formula	symmetry	functional	total magnetic moment per atom [Bohr magnetons per atom]
trigonal PbRu₂O₆	P3̄1m, No. 162	r2SCAN meta-GGA	0.0
tetragonal K₂AsBr₅	I4mm, No. 107	HSEsol	0.0
orthorhombic KCdTl	Pnma, No. 62	r2SCAN meta-GGA	0.0
tetragonal BiCuO₂	P4/nmm, No. 129	HSE06 hybrid DFT	0.0
orthorhombic Sc₂O₂(SO₄)	C222, No. 21	PBE0	0.0
rhombohedral SrZrN₂	R3̄m, No. 166	HSE06 hybrid DFT	0.0
Hf2CuAl3	R-3m	r2SCAN meta-GGA	0.1
LuHgSn	P-62m	r2SCAN meta-GGA	0.0